First-principles data

N₂H₄ on hydroxylated monoclinic HfO₂(1̄11) with 2.3 terminal and 2.3 bridging OH per nm², coverage 0.76 per nm², intact by r2SCAN+rVV10 -> length of the shortest adsorbate-to-surface N-Hf bond 2.35 Å, shortest H···O hydrogen-bond distance (adsorbate N-H donor) 1.99 Å, largest change in N-H bond length on adsorption 0.017 Å, largest Δd(N-N) on adsorption 0.005 Å